First-principles data

According to DFT-HSE06, the zinc–hafnium complex (Zn(Al)–Hf(Al)) in wurtzite aluminium nitride (No. 186) (charge -1, spin 1/2, about Cs symmetry, nucleus: Al with 4 N at 1.87 to 1.90 Å, 5.28 Å from the atom with the most spin) (remark: rough, as it's sensitive to the k-mesh; the isotropic part lacks core polarization) has a smallest-magnitude principal value of the ²⁷Al hyperfine tensor of 18.9 MHz, an intermediate-magnitude principal component of A(²⁷Al) of 19.3 MHz and a largest-magnitude principal value of the ²⁷Al hyperfine tensor of 21.8 MHz.